Computed values

Crystal, Symmetry, System, Functional, Result, experimental value
CsLuCl2Br2, R3m, under 2 GPa, SevenNet-l3i5 (machine-learned potential), average volume per atom 32.0 Å³/atom, -
HI, Pnma, -, PBEsol+D3(BJ), formation energy -0.30 eV/atom, -
FeB-type ZrGe, -, (001) plane strained biaxially by -2.25%, DFT-PBEsol, calculated E_gap 0.00 eV, "unstrained ZrGe (Pnma): band gap 0 eV (metallic, no gap)"
PtAgF6, R-3, at 4 GPa, DFT-r2SCAN, lattice parameter a 4.930 Å; density ρ 6.887 g/cm3; mean nearest-neighbor separation 1.967 Å, -